[GGA-PBEsol] Cs2CaI4 (space group I4/mmm, No. 139), +1.6% (001) biaxial strain: strain energy = 2.135 meV per atom, average in-plane stress (tensile positive) = 0.416 GPa
[GGA-PBEsol] orthorhombic bismuth metasilicate (space group Cmc2_1, No. 36), -3% strain along the [100] axis, no transverse cell relaxation: strain energy = 5.139 meV per atom, σ_uniaxial (tensile > 0) = -4.041 GPa
[HSE12] Ag3Cd2BiO6 (space group C2/m), -2% biaxial strain in the (010) plane: strain energy = 9.003 meV per atom, average in-plane stress (tensile positive) = -4.672 GPa
[GGA-PBEsol] K2BaSnI6 (space group R3, No. 146), +1.6% strain along the [11-20] axis, no transverse cell relaxation: strain energy = 0.779 meV per atom, σ_uniaxial (tensile > 0) = 0.331 GPa
[r²SCAN] GeTiO4 (space group Cc), -2% biaxial strain in the (100) plane: strain energy = 0.164 meV per atom, average in-plane stress (tensile positive) = -0.160 GPa
[MACE-MPA-0 (machine-learned potential)] NiCoO2 (space group R-3m), +3.6% biaxial strain in the (0001) plane, other dimensions held: strain energy = 15.97 meV per atom, average in-plane stress (tensile positive) = 4.705 GPa
[r²SCAN] HfO2 (space group P42/nmc), +3.6% shear strain between [001] and [110]: strain energy = 0.824 meV per atom, shear stress = 0.671 GPa
[MACE-MPA-0 (machine-learned potential)] A15 triniobium tin (space group Pm-3n, No. 223), uniaxial [001] strain of -1.6%: strain energy = 2.871 meV per atom, σ_uniaxial (tensile > 0) = -3.083 GPa
[GGA-PBEsol] LiRhF4 (space group Cmmm), -1.2% uniaxial strain along [010]: strain energy = 0.177 meV per atom, σ_uniaxial (tensile > 0) = -0.428 GPa
[r²SCAN] β-silver aluminum oxide, uniaxial [001] strain of +4.5%: strain energy = 10.12 meV per atom, σ_uniaxial (tensile > 0) = 6.083 GPa
[PET-OMat-S (machine-learned potential)] SrCaBr2 (space group R-3m, No. 166), uniaxial [1-100] strain of -3%: strain energy = 2.115 meV per atom, σ_uniaxial (tensile > 0) = -0.522 GPa
[CHGNet 0.3.0+D3(BJ) (machine-learned potential)] As2SSe2 (space group R-3m, No. 166), +3% (0001) biaxial strain, out-of-plane dimension fixed: strain energy = 8.125 meV per atom, average in-plane stress (tensile positive) = 1.950 GPa
[vdW-DF3-opt2] silicon carbide (space group I2_12_12_1, No. 24), +0.5% (001) biaxial strain: strain energy = 0.466 meV per atom, average in-plane stress (tensile positive) = 1.482 GPa
[DFT-LDA] Al4PAs2Sb (space group R3m), +1% uniaxial strain along [0001]: strain energy = 0.929 meV per atom, σ_uniaxial (tensile > 0) = 1.266 GPa
[rev-vdW-DF2] rock salt quicklime, +1.6% strain along the [110] axis, no transverse cell relaxation: strain energy = 2.323 meV per atom, σ_uniaxial (tensile > 0) = 3.275 GPa
[DFT-LDA] CaMg2Bi2 (space group P-3m1, No. 164), +1.5% (0001) biaxial strain: strain energy = 3.783 meV per atom, average in-plane stress (tensile positive) = 1.364 GPa
[r2SCAN+D3(BJ)] HfZr4S3Se7 (space group P3m1, No. 156), uniaxial [11-20] strain of +2%: strain energy = 3.551 meV per atom, σ_uniaxial (tensile > 0) = 2.275 GPa
[r²SCAN] half-Heusler TiPtGe (space group F-43m), +2% uniaxial strain along [001], other dimensions held: strain energy = 4.538 meV per atom, σ_uniaxial (tensile > 0) = 4.303 GPa
[WC] Li4Cl3Br (space group Pm-3m, No. 221), +2.4% (001) biaxial strain, out-of-plane dimension fixed: strain energy = 3.693 meV per atom, average in-plane stress (tensile positive) = 1.709 GPa
[DFT-LDA] Cd2HgZnSe4 (space group Cm, No. 8), +1.6% (001) biaxial strain, out-of-plane dimension fixed: strain energy = 5.153 meV per atom, average in-plane stress (tensile positive) = 1.906 GPa
[PBEsol+U] MgZn2O3 (space group I-4m2, No. 119), -2% (001) biaxial strain: strain energy = 3.478 meV per atom, average in-plane stress (tensile positive) = -2.393 GPa
[PET-OMAD-S+D3(BJ) (machine-learned potential)] Mg2SSe (space group R-3m), +0.5% biaxial strain in the (0001) plane: strain energy = 0.430 meV per atom, average in-plane stress (tensile positive) = 0.748 GPa
[GGA-PBEsol] Pb4CdSTe4 (space group R-3m), -1.6% biaxial strain in the (0001) plane: strain energy = 3.287 meV per atom, average in-plane stress (tensile positive) = -1.100 GPa
[r²SCAN] Sr2ZnO2Br2 (space group C2/m, No. 12), +0.5% (100) biaxial strain: strain energy = 0.221 meV per atom, average in-plane stress (tensile positive) = 0.321 GPa